First-principles data

Within ωB97X-D3(BJ), the transition state for the gas-phase protolysis reaction MoO2BrI + HI → MoO2I2 + HBr (on the singlet potential energy surface) is found to have a Mo-Br distance (breaking bond) of 2.63 Å, a Mo-Br Mayer bond order (breaking bond) of 0.67, a H-I distance (breaking bond) of 1.78 Å, a H-I Mayer bond order (breaking bond) of 0.60, a Mo-I distance (forming bond) of 2.84 Å and a Mo-I Mayer bond order (forming bond) of 0.65.